Simulation summary

When RuCl₂(CO)₃* dissociation to RuCl(CO)₃* + Cl* at the (0001) surface of ruthenium is calculated with rev-vdW-DF2 (remark: this method missed its lab check; it probably has a faster way to split; further bonds break past the saddle), the forward barrier Ea,fwd, referenced to the adsorbed reactant is 0.03 eV and the Ea,app (from the gas-phase reactant) is -4.81 eV.